Simulation summary

crystal; symmetry; case; theory; remark; energy relative to the C2/c phase [meV/atom]
AsS; P63mc; -; HSE06+D3(BJ); doubtful: it includes the strain energy of another functional's geometry; 683.3
alpha-AgSbS2; C2/c; started as C2; PET-OMat-S (machine-learned potential); -; -0.350
AlMg2; Cmcm; -; r2SCAN meta-GGA; -; 1.56